At the DFT-HSE06 level, the (0 1 0) surface plane of triclinic Ca2Fe3O8 (space group P-1) (O termination above O and Fe, from the bulk band edges) shows an ionisation energy of 6.53 eV. According to DFT-r2SCAN, the (014) surface of Ti4GeSi3 (space group P21/m) (ending in GeSi3 over 4 Ti) has a perpendicular relaxation of the outermost germanium atoms away from the slab's central plane of 0.18 angstrom and a perpendicular relaxation of the outermost silicon atoms away from the slab's central plane of 0.10 angstrom. At the DD-RSH-CAM level, a N atom occupying a Se lattice site (NSe) in rhombohedral MgZnTeSe (space group R3m) shows an acceptor ionization energy (0/-1) of 0.11 eV and a trap depth E_c − E_t (0/-1) of 3.01 eV. According to DFT-HSE06, N on O's site next to a vacancy of Zn in InGaZnO4 (space group P2/m) (an ordered alloy) (remark: N_O–v_Zn can rearrange into a lower defect) has an E_b (n-type limit, E_F = E_c, positive = bound) of -0.73 eV. At the DFT-HSE06 level, a C atom occupying a P lattice site (CP) in orthorhombic In4AsP3 (space group Amm2) (site 4d at 0 0.25 0.62) shows an acceptor ionization energy (0/-1) of 0.02 eV and a trap depth E_c − E_t (0/-1) of 1.08 eV. According to r2SCAN with HSE06 band edges, a Cl atom occupying an O lattice site (ClO) in monoclinic BiTeO4 (space group C2) (site 4c at 0.1 0.3 0.36) has an E_ZPL (hole capture, initial charge -1) of 2.03 eV, a relaxation energy E_rel (hole capture, initial charge -1) of 1.21 eV, an average phonon energy ⟨ħω⟩ for hole trapping at a defect of charge -1 of 36 meV, a lower bound to the Huang-Rhys S factor for hole capture at a centre in charge state -1 of 33.5, a classical barrier for nonradiative hole capture in charge state -1 of 0.14 eV and a PL band maximum ħω_max for radiative capture of a VBM hole in charge state -1 of 0.83 eV. At the r2SCAN+rVV10 level, the (1 0 1) surface plane of tetragonal YAgBi2 (space group P4/nmm) (Bi termination above AgBi) shows an electron work function of 4.41 eV. At the r2SCAN+rVV10 with HSE06 band edges level, a Cl atom occupying an O lattice site (ClO) in monoclinic C4H4CaO6 (anhydrous calcium tartrate) (space group C2/c) (site 8f at 0.1 0.46 0.8) shows a number of unpaired spins in charge state +1 of 0.00, a number of unpaired spins in charge state 0 of 1 and a number of unpaired spins in charge state -1 of 0.00.